Calculated properties

TASK run on Ga_As defect near the Al2O3/In0.5Ga0.5As(001) interface with cation termination, 7.9 Å deep in In0.5Ga0.5As from its bottom cation-terminated (001) interface with Al2O3 (interface 2), site with 2 Ga and 2 In nearest neighbors (remark: one site in one model; one charge is only metastable; not converged with the cell's size; the same calculation in HSE06 missed its lab check) finished: defect transition level (+2/+1) above E_V of In0.5Ga0.5As = -0.53 eV